surface-hydroxylated m-ZrO2(-111) (4.5 OH_br/nm²), C atom (bonded to 2 H and 2 C) of intact adsorbed Si(nPr)Cl3, areal coverage of 0.75 per square nanometer / r2SCAN+rVV10 (remark: partly dissociated, with a bond stretched by over 18%; at best metastable, as a reacted form is lower; a bond of the surface opens) / shortest C-H bond distance 1.09 Å / longest C-H bond distance 1.10 Å / length of the C–C bond 1.52 Å / height h above the top non-H atom of the adsorbate-free slab 3.7 Å
bare cubic TaN(100), distorted, C atom (bonded to 3 H and N; one of 6 alike) of intact adsorbed SiH(NMe2)3, coverage 0.65 per nm² / r2SCAN+rVV10 (remark: the thin slab distorts; the surface is metastable, as it has a lower form) / shortest C-H bond distance 1.09 Å / longest C-H bond distance 1.10 Å / d(C–N) 1.45 Å / height h above the top non-H atom of the adsorbate-free slab 4.2 Å
GaAs(110) (clean surface), C atom (in C6H18N3Ti; bonded to 3 H and N; one of 6 alike) of the adsorbed product of the step Ti(NMe2)4 → Ti(NMe2)3* + NMe2*, areal coverage of 0.74 per square nanometer / r2SCAN+rVV10 (remark: the product may have lower forms) / shortest C-H bond distance 1.09 Å / longest C-H bond distance 1.10 Å / d(C–N) 1.48 Å / height h above the top non-H atom of the adsorbate-free slab 2.6 Å
α-cristobalite SiO2(101) slab with single (Q3) silanols at a coverage of 4.9 nm⁻², C atom (in C5H12CuNO; bonded to 2 H, N and C) of the adsorbed product of the step O-H* + Cu(dmap)2 → O-Cu(dmap)* + Hdmap (dmap = 1-dimethylamino-2-propoxo), areal coverage of 0.61 per square nanometer / r2SCAN+rVV10 (remark: the product may have lower forms) / shortest C-H bond distance 1.09 Å / longest C-H bond distance 1.10 Å / d(C–N) 1.48 Å / length of the C–C bond 1.52 Å / height h above the top non-H atom of the adsorbate-free slab 2.3 Å
a-Al2O3 with OH coverage of 7.2 nm⁻², C atom (bonded to 3 H and N; one of 8 alike) of intact adsorbed Zr(NMe2)4, areal coverage of 0.45 per square nanometer / r2SCAN+rVV10 (remark: one small patch, and a learned potential made the glass; the surface is metastable, as it has a lower form; at best metastable, as a reacted form is lower) / shortest C-H bond distance 1.09 Å / longest C-H bond distance 1.10 Å / d(C–N) 1.47 Å / height h above the top non-H atom of the adsorbate-free slab 0.5 Å
bare (110)-oriented molybdenum surface, C atom (bonded to 3 H and N; one of 4 alike) of intact adsorbed Zr(NEtMe)4, areal coverage of 0.65 per square nanometer / r2SCAN+rVV10 / shortest C-H bond distance 1.09 Å / longest C-H bond distance 1.11 Å / d(C–N) 1.47 Å / height h above the top non-H atom of the adsorbate-free slab 2.9 Å
bare (111)-oriented iridium surface, C atom (in C2H5; bonded to 3 H and C; one of 2 alike) of reacted GaEt3 (split into C2H5Ga (on Ir) and 2 × C2H5 (on Ir)), areal coverage of 0.98 per square nanometer / r2SCAN+rVV10 (remark: other products may be lower) / shortest C-H bond distance 1.09 Å / longest C-H bond distance 1.10 Å / length of the C–C bond 1.52 Å / height h above the top non-H atom of the adsorbate-free slab 3.0 Å
Ru(0001), with a quarter layer of O in hcp hollows (2×2), C atom (in C8H20N2Si; bonded to 2 H, N and C; C-N 1.47 Å, C-C 1.52 Å; one of 2 alike) of reacted SiH2(NEt2)2 (split into C8H20N2Si (on O and Ru) and 2 × H (on Ru)), coverage 0.57 per nm² / r2SCAN+rVV10 (remark: other products may be lower) / shortest C-H bond distance 1.09 Å / longest C-H bond distance 1.10 Å / height h above the top non-H atom of the adsorbate-free slab 3.1 Å
bare (0001)-oriented cobalt surface, C atom (in C2H5Zn; bonded to 3 H and C) of the adsorbed product of the step ZnEt2 → ZnEt* + Et*, areal coverage of 1.19 per square nanometer / r2SCAN+rVV10 (remark: the product may have lower forms) / shortest C-H bond distance 1.09 Å / longest C-H bond distance 1.10 Å / length of the C–C bond 1.53 Å / height h above the top non-H atom of the adsorbate-free slab 4.2 Å
bare amorphous InGaZnO4, C atom (in C2H6N; bonded to 3 H and N; C-N 1.45 Å; one of 2 alike) of the adsorbed product of the step Hf(NMe2)3* → Hf(NMe2)2* + NMe2* (earlier: Hf(NMe2)4 dissociates at its bond to NMe2), coverage 0.86 per nm² / r2SCAN+rVV10 (remark: one small patch, and a learned potential made the glass; the product may have lower forms) / shortest C-H bond distance 1.09 Å / longest C-H bond distance 1.10 Å / height h above the top non-H atom of the adsorbate-free slab 1.6 Å
bare (111)-oriented palladium surface, C atom (in C2H6Al; bonded to 3 H and Al, and to Pd of the surface) of the adsorbed product of the step AlMe3 → AlMe2* + Me*, areal coverage of 0.95 per square nanometer / r2SCAN+rVV10 (remark: the product may have lower forms) / shortest C-H bond distance 1.09 Å / longest C-H bond distance 1.10 Å / d(C–Al) 2.33 Å / d(C–Pd_surf) 2.13 Å / height h above the top non-H atom of the adsorbate-free slab 2.3 Å
hydroxylated hexagonal La2O3(0001), with 10.0 OH per nm², C atom (in C3H9Si; bonded to 3 H and Si; one of 3 alike) of reacted SiMe3Cl (split into C3H9Si (on O) and Cl (on La)), coverage 0.83 per nm² / r2SCAN+rVV10 (remark: one of several forms of this termination; the surface is metastable, as it has a lower form; other products may be lower) / shortest C-H bond distance 1.09 Å / longest C-H bond distance 1.10 Å / d(C–Si) 1.88 Å / height h above the top non-H atom of the adsorbate-free slab 1.6 Å
zinc-blende ZnS(110) at one H2S per top Zn, of which 1/3 have split into SH and H, C atom (in C2H5Zn; bonded to 3 H and C) of the adsorbed product of the step S-H* + ZnEt2 → S-ZnEt* + C2H6, areal coverage of 0.82 per square nanometer / r2SCAN+rVV10 (remark: the surface is metastable, as it has a lower form; the product may have lower forms) / shortest C-H bond distance 1.09 Å / longest C-H bond distance 1.10 Å / length of the C–C bond 1.53 Å / height h above the top non-H atom of the adsorbate-free slab 3.0 Å
bare W(110), C atom (in C4H10O2P; bonded to 2 H, C and P) of reacted BuPO3H2 (split into C4H10O2P (on W) and OH (on W)), coverage 0.67 per nm² / r2SCAN+rVV10 (remark: other products may be lower) / shortest C-H bond distance 1.09 Å / longest C-H bond distance 1.10 Å / length of the C–C bond 1.53 Å / d(C–P) 1.82 Å / height h above the top non-H atom of the adsorbate-free slab 3.8 Å
β-Si3N4(0001) with 6.0 NH2 and 6.0 NH per nm², C atom (in a molecule with no bond to the surface; bonded to 3 H and N; one of 8 alike) of intact adsorbed Zr(NMe2)4, coverage 0.67 per nm² / r2SCAN+rVV10 / shortest C-H bond distance 1.09 Å / longest C-H bond distance 1.10 Å / d(C–N) 1.45 Å / height h above the top non-H atom of the adsorbate-free slab 2.4 Å
TiN(100) (clean surface), C atom (in C2H6Al; bonded to 3 H and Al; one of 2 alike) of the adsorbed product of the step AlMe3 → AlMe2* + Me*, areal coverage of 0.86 per square nanometer / r2SCAN+rVV10 (remark: the program warned about the relaxation's electronic state; the product may have lower forms) / shortest C-H bond distance 1.09 Å / longest C-H bond distance 1.10 Å / d(C–Al) 1.99 Å / height h above the top non-H atom of the adsorbate-free slab 2.7 Å
bare (100)-oriented germanium surface with asymmetric dimers in a primitive (2×2) pattern, C atom (in C2H6N; bonded to 3 H and N; one of 2 alike) of reacted Ta(NMe2)5 (split into C8H24N4Ta (on Ge) and C2H6N (on Ge)), areal coverage of 0.78 per square nanometer / r2SCAN+rVV10 (remark: other products may be lower) / shortest C-H bond distance 1.09 Å / longest C-H bond distance 1.11 Å / d(C–N) 1.45 Å / height h above the top non-H atom of the adsorbate-free slab 1.3 Å
bare AlN(10-10), C atom (in C2H5; bonded to 2 H and C, and to Al of the surface) of reacted AlEt3 (split into C4H10Al (on Al and N) and C2H5 (on Al)), coverage 1.08 per nm² / r2SCAN+rVV10 (remark: other products may be lower) / shortest C-H bond distance 1.09 Å / longest C-H bond distance 1.10 Å / length of the C–C bond 1.54 Å / d(C–Al_surf) 2.02 Å / height h above the top non-H atom of the adsorbate-free slab 2.0 Å
silicon (100) surface in the 2×1 reconstruction with one fluorine atom bonded to each dimer atom, C atom (in C2H6N; bonded to 3 H and N; one of 2 alike) of reacted HfCp(NMe2)3 (split into C9H17FHfN2 (with F from the slab, with no bond to the surface) and C2H6N (on Si)), areal coverage of 0.85 per square nanometer / r2SCAN+rVV10 (remark: other products may be lower) / shortest C-H bond distance 1.09 Å / longest C-H bond distance 1.10 Å / d(C–N) 1.46 Å / height h above the top non-H atom of the adsorbate-free slab 1.2 Å